Simulation summary

crystal; symmetry; functional; enthalpy of formation [eV per atom]
Nd2ZnTiO6; P4/mmm; MACE-MPA-0 (machine-learned potential); -2.88
In2GeSiO7; Pm; PBE; -1.85